Computed values

When TiCoPd2 (P4mm, tetragonal) is calculated with GGA-PBEsol, the G is 100 GPa and the Young modulus is 259 GPa.
We ran r²SCAN+U on Cr2V2O7 (P-1, triclinic) and found that its G is 106 GPa and its Young modulus is 273 GPa.
We ran r²SCAN on Nb4P3 (I-43d, cubic) and found that its G is 77 GPa and its Young modulus is 205 GPa.
We ran r²SCAN on Fe5Ga2Si (I4/mmm, tetragonal) and found that its G is 73 GPa and its Young modulus is 190 GPa.
We ran r²SCAN on PbGe2O6 (P-31m, trigonal) and found that its G is 98 GPa and its Young modulus is 251 GPa.
We ran r²SCAN+rVV10 on Mo2TeS7 (P1) and found that its G is 16 GPa and its Young modulus is 39 GPa.
When ZrNbC2 (R-3m, rhombohedral) is calculated with r²SCAN, the G is 198 GPa and the Young modulus is 477 GPa. When Zr0.5Nb0.5C (alloy, Fm-3m) is measured, the Young's modulus is 451 GPa (before irradiation).
When Pd6Sn2Ge (P-62m) is calculated with r²SCAN, the G is 43 GPa and the Young modulus is 117 GPa.
We ran r²SCAN on cubic perovskite strontium cobaltite (Pm-3m, cubic) and found that its G is 74 GPa and its Young modulus is 192 GPa.
We ran r²SCAN+rVV10 on La2Th2Pu (I4/mmm, tetragonal) and found that its G is 26.6 GPa and its Young modulus is 65.3 GPa.
When Nb4MoN3 (I4mm) is calculated with r²SCAN, the G is 117.6 GPa and the Young modulus is 310 GPa.
When V2NiCuSi2 (Pmc21, orthorhombic) is calculated with r²SCAN, the G is 84 GPa and the Young modulus is 213 GPa.